Crystal & Space group & Case & Functional & Remark & Result \\
\hline
PbLa3TbSi3O13 & P63 & - & HSE06 hybrid DFT & 4f levels left out & calculated bandgap energy 5.94 eV \\
trigonal AgRe2B3 & P-3m1 & - & r2SCAN+rVV10 & - & cell volume per atom 10.9 Å^3/atom \\
trigonal ZnB4N4 & P-3m1 & - & r2SCAN+rVV10, from the optical spectrum & - & Drude plasma energy ħω_p 3.05 eV \\
triclinic NbAlMnO5 & P-1 & - & r2SCAN+U & - & cell volume per atom 12.6 Å^3/atom \\
triclinic TaTi2Sc7N10 & P-1 & (103) surface plane & r2SCAN meta-GGA & - & workfunction 2.25 eV \\
hexagonal Nb4CAs3 & P6_3/mmc & (10-13) surface plane & r2SCAN meta-GGA & - & surface energy σ 2.13 J/m² \\
orthorhombic YB2C2 & Pbam & - & r2SCAN meta-GGA & - & net spin moment 0.00 μB per atom \\
Sc2Si3O9 & P-1 & - & an optimally tuned hybrid (PBE-based) & - & calculated optimally tuned hybrid-functional separation between the lowest direct gap and the fundamental gap 0.17 eV; tuned SR EXX fraction 32.1 %; position variance ⟨r²⟩ − ⟨r⟩² of the tuning Wannier function 0.88 Å² \\
MgHg3Se4 & P-43m & temperature: 300 & Boltzmann equation in r2SCAN+rVV10 & - & mode-averaged phonon linewidth normalized by frequency at 300 K in r2SCAN with van der Waals corrections 11.6 % \\
monoclinic AlCuSi2P4 & Pc & - & MPB, on r2SCAN with the gap of HSE06 & - & minimum center-to-center spacing of two waveguides at a wavelength of 1310 nm 956 nm \\
Li4Zn3Al & P-4m2 & - & r2SCAN meta-GGA & - & electrical resistivity due to phonon scattering at 300 K in the direction of highest conductivity (r²SCAN plus any spin-orbit coupling correction) 7.63 μΩ cm \\
CsNa7Br2 & P4/mmm & (215) surface & r2SCAN+rVV10 & - & surface energy σ 0.26 J/m² \\